Simulation summary

According to transition-state theory on r²SCAN+rVV10, the reaction [C2H3O2]* + Mo(PhEt)2 → [C2H3O2]Mo(PhEt)* + PhEt (Mo(PhEt)2 = bis(ethylbenzene)molybdenum) at a full inhibitor layer of acetic acid (bound by AcOH + NH2* → C2H3O2* + NH3; 4.3 per nm²), less one molecule per cell, on a-Si3N4 with 4.3 NH2/nm² and 4.3 NH/nm² (1.16 nm² cell, gas at 10 Pa) (remark: not checked against measurements; from a constrained structure, not a true saddle; its edge-sharing tetrahedra may be unusually reactive; one patch of a glass that a learned potential made; the constraint may raise the top; the slab has a lower form; with estimated vibrations) has a log10 of the net rate per site in s⁻¹, ignoring competing reactions (150 °C) of -14.7, a log10 of the net rate per site in s⁻¹, ignoring competing reactions (250 °C) of -12.4 and a log10 of the net rate per site in s⁻¹, ignoring competing reactions (350 °C) of -10.9.
At the transition-state theory on rev-vdW-DF2//r²SCAN+rVV10 level, the reaction phenol → OPh* + H* (by O-H scission, opening one of the surface's Si-O bonds) on methylated amorphous SiO2 (a model of SiOCH), with 2.8 Si-CH3 and 1.4 OH per nm² (1.45 nm² cell, gas at 10 Pa) (remark: this method missed its lab check on sticking probabilities; one patch of a glass that a learned potential made; the product can fall back, so it assumes a further step that takes 1 s; the slab may have a lower form) shows a log10 of the net rate per site in s⁻¹, ignoring competing reactions (150 °C) of -7.2, a log10 of the net rate per site in s⁻¹, ignoring competing reactions (250 °C) of -8.4, a log10 of the net rate per site in s⁻¹, ignoring competing reactions (350 °C) of -9.3 and a log10 of the net rate per site in s⁻¹, ignoring competing reactions (450 °C) of -9.8.
At the transition-state theory on rev-vdW-DF2//r²SCAN+rVV10 level, the reaction [C5H7O2]* + Ru(tmm)(CO)3 → [C5H7O2]Ru(tmm)(CO)2* + CO (Ru(tmm)(CO)3 = tricarbonyl(trimethylenemethane)ruthenium) at a full inhibitor layer of acetylacetone (enol) (bound by Hacac + OH* → C5H7O2* + H2O; 3.6 per nm²), less one molecule per cell, on a-Al2O3 (7.2 OH/nm²) (1.11 nm² cell, gas at 10 Pa) (remark: not checked against measurements; an unconfirmed saddle; one patch of a glass that a learned potential made; the slab has a lower form; with estimated vibrations) shows a log10 of the net rate per site in s⁻¹, ignoring competing reactions (150 °C) of -19.7, a log10 of the net rate per site in s⁻¹, ignoring competing reactions (250 °C) of -16.3 and a log10 of the net rate per site in s⁻¹, ignoring competing reactions (350 °C) of -13.9.
At the transition-state theory on optB88-vdW//r²SCAN+rVV10 level, the reaction [CH3S]* + Ru(EtCp)2 → EtCp* + [CH3S]Ru(EtCp) (Ru(EtCp)2 = bis(ethylcyclopentadienyl)ruthenium) at a full inhibitor layer of methanethiol (bound by MeSH → CH3S* + ½ H2; 6.3 per nm²) on Ru(0001) (clean surface) (1.57 nm² cell, gas at 10 Pa) (remark: not checked against measurements; from a constrained structure, not a true saddle; with estimated vibrations) shows a log10 of the net rate per site in s⁻¹, ignoring competing reactions (150 °C) of -44.1, a log10 of the net rate per site in s⁻¹, ignoring competing reactions (250 °C) of -36.0 and a log10 of the net rate per site in s⁻¹, ignoring competing reactions (350 °C) of -30.4.